| formula | symmetry | system | method | remark | result |
|---|---|---|---|---|---|
| AuCo3(111) slab | Pm-3m, cubic | 8.4-Å-thick slab | GGA-PBEsol | - | average nearest-neighbor distance 2.444 Å; slab thickness between the outermost nuclei 6.586 Å; smallest interatomic separation 2.382 Å |
| CuSnO2 | P4mm, tetragonal | two-dimensional crystal, number of layers: 3 | rVV10 | - | average nearest-neighbor distance 2.042 Å; vertical distance between the top and bottom atoms 10.34 Å |
| ZrHfS4(100) slab | I-4m2, tetragonal | 7.6-Å-thick slab | r2SCAN meta-GGA | - | average nearest-neighbor distance 2.442 Å; slab thickness between the outermost nuclei 6.020 Å; smallest interatomic separation 2.344 Å |
| In5Sb4Bi | Imm2 | (100) surface, 9.3 Å film | GGA-PBEsol | - | average nearest-neighbor distance 2.824 Å; slab thickness between the outermost nuclei 7.825 Å; smallest interatomic separation 2.803 Å |
| PbMg(11-20) slab | R-3m, rhombohedral | 3.6-Å-thick slab | GGA-PBE | - | average nearest-neighbor distance 2.929 Å; slab thickness between the outermost nuclei 1.946 Å; smallest interatomic separation 2.929 Å |
| VHfN2(11-20) slab | P-6m2, hexagonal | 5.9-Å-thick slab | GGA-PBE | - | average nearest-neighbor distance 1.998 Å; slab thickness between the outermost nuclei 4.582 Å; smallest interatomic separation 1.886 Å |
| Ge2TeSe(11-20) slab | R3m, rhombohedral | 10.1-Å-thick slab | GGA-PBEsol | - | average nearest-neighbor distance 2.612 Å; slab thickness between the outermost nuclei 8.267 Å; smallest interatomic separation 2.426 Å |
| SnGeNBr | - | sheet | GGA-PBE | - | average nearest-neighbor distance 2.229 Å; vertical distance between the top and bottom atoms 8.136 Å; lattice parameter a 3.655 Å; b-axis length 4.646 Å; nearest-neighbor distance averaged over Sn atoms 2.259 Å |
| PbSe | - | (110) surface slab, thickness ≈ 13 Å, Sn substituted for the outermost Pb | rev-vdW-DF2 | - | average nearest-neighbor distance 2.881 Å; vertical distance between the top and bottom atoms 10.69 Å; d_NN between a substituted site and the rest of the film 2.834 Å |
| SnIn2 | - | (001) surface slab, film thickness ca. 7 Å, Miller indices {110} in the underlying tetragonal lattice, Cd substitution at the outermost In positions | GGA-PBEsol | - | average nearest-neighbor distance 3.154 Å; vertical distance between the top and bottom atoms 4.564 Å; d_NN between a substituted site and the rest of the film 3.154 Å |
| FeAs4 | C2/c | (001) surface, 14.8 Å film | GGA-PBEsol | doubtful | average nearest-neighbor distance 2.307 Å; slab thickness between the outermost nuclei 12.77 Å; smallest interatomic separation 2.207 Å |
| Li5NaP2(11-20) slab | P3m1, trigonal | 8.6-Å-thick slab | GGA-PBEsol | - | average nearest-neighbor distance 2.503 Å; slab thickness between the outermost nuclei 7.821 Å; smallest interatomic separation 2.324 Å |
| CrSr3N3(0001) slab | P6_3/m, hexagonal | 13.0-Å-thick slab | r2SCAN meta-GGA | - | average nearest-neighbor distance 2.118 Å; slab thickness between the outermost nuclei 10.43 Å; smallest interatomic separation 1.728 Å |
| MnP-type PdGe | Pnma | (010) surface, 8.9 Å film | GGA-PBEsol | - | average nearest-neighbor distance 2.455 Å; slab thickness between the outermost nuclei 7.037 Å; smallest interatomic separation 2.426 Å |
| PtS2 | P-3m1, trigonal | two-dimensional crystal, number of layers: 2 | PBE+D3(BJ) | - | average nearest-neighbor distance 2.388 Å; vertical distance between the top and bottom atoms 7.259 Å; average interlayer distance d 4.797 Å |
| Ta2CAl(11-20) slab | R-3m, rhombohedral | 9.2-Å-thick slab | GGA-PBEsol | - | average nearest-neighbor distance 2.298 Å; slab thickness between the outermost nuclei 7.736 Å; smallest interatomic separation 2.078 Å |
| TiCuO2(11-20) slab | R-3m, rhombohedral | 5.8-Å-thick slab | GGA-PBEsol | - | average nearest-neighbor distance 1.880 Å; slab thickness between the outermost nuclei 4.380 Å; smallest interatomic separation 1.842 Å |
| K2Ge2CS | P3m1 | (11-20) surface, 7.0 Å film | GGA-PBE | - | average nearest-neighbor distance 2.436 Å; slab thickness between the outermost nuclei 8.628 Å; smallest interatomic separation 1.907 Å |
| GaInBAs3(11-20) slab | P3m1, trigonal | 5.9-Å-thick slab | GGA-PBE | - | average nearest-neighbor distance 2.303 Å; slab thickness between the outermost nuclei 4.807 Å; smallest interatomic separation 2.035 Å |
| half-Heusler SnCuMg(110) slab | - | 6.5-Å-thick slab | GGA-PBEsol | - | average nearest-neighbor distance 2.622 Å; slab thickness between the outermost nuclei 4.478 Å; smallest interatomic separation 2.583 Å |
| MoIn2O6(001) slab | P4_2/mnm, tetragonal | 4.8-Å-thick slab | GGA-PBE | - | average nearest-neighbor distance 1.978 Å; slab thickness between the outermost nuclei 2.928 Å; smallest interatomic separation 1.932 Å |
| LaCu2Si2 | I4/mmm | (100) surface, 6.2 Å film | GGA-PBEsol | - | average nearest-neighbor distance 2.508 Å; slab thickness between the outermost nuclei 4.289 Å; smallest interatomic separation 2.343 Å |
| WN(10-10) slab | P6_3mc, hexagonal | 5.1-Å-thick slab | GGA-PBE | - | average nearest-neighbor distance 1.919 Å; slab thickness between the outermost nuclei 3.473 Å; smallest interatomic separation 1.919 Å |
| MgGeP2(110) slab | I-42d, tetragonal | 6.2-Å-thick slab | GGA-PBE | - | average nearest-neighbor distance 2.351 Å; slab thickness between the outermost nuclei 4.778 Å; smallest interatomic separation 2.212 Å |
| In5P2As2Sb(100) slab | I-4m2, tetragonal | 6.4-Å-thick slab | DFT-LDA | - | average nearest-neighbor distance 2.581 Å; slab thickness between the outermost nuclei 5.136 Å; smallest interatomic separation 2.522 Å |
| α-Ga2O3(0001) slab | - | 4.5-Å-thick slab | GGA-PBE | - | average nearest-neighbor distance 1.845 Å; slab thickness between the outermost nuclei 2.823 Å; smallest interatomic separation 1.807 Å |
| Ga4InSb5(11-20) slab | R3m, rhombohedral | 6.7-Å-thick slab | GGA-PBE | - | average nearest-neighbor distance 2.702 Å; slab thickness between the outermost nuclei 5.292 Å; smallest interatomic separation 2.666 Å |
| Mg5Ge | R32 | (10-10) surface, 6.3 Å film | GGA-PBE | - | average nearest-neighbor distance 2.814 Å; slab thickness between the outermost nuclei 5.351 Å; smallest interatomic separation 2.706 Å |
| Ti2ZrHf3N6(100) slab | C2/m, monoclinic | 14.1-Å-thick slab | r2SCAN meta-GGA | - | average nearest-neighbor distance 2.151 Å; slab thickness between the outermost nuclei 12.50 Å; smallest interatomic separation 2.069 Å |
| hexagonal close-packed Sr(10-10) slab | - | 10.8-Å-thick slab | r2SCAN meta-GGA | - | average nearest-neighbor distance 4.222 Å; slab thickness between the outermost nuclei 8.549 Å; smallest interatomic separation 4.196 Å |
| CuCo(11-20) slab | P-6m2, hexagonal | 7.4-Å-thick slab | GGA-PBEsol | - | average nearest-neighbor distance 2.360 Å; slab thickness between the outermost nuclei 6.150 Å; smallest interatomic separation 2.296 Å |
| BiSnCuAu(11-20) slab | P3m1, trigonal | 6.7-Å-thick slab | GGA-PBE | - | average nearest-neighbor distance 2.707 Å; slab thickness between the outermost nuclei 4.706 Å; smallest interatomic separation 2.642 Å |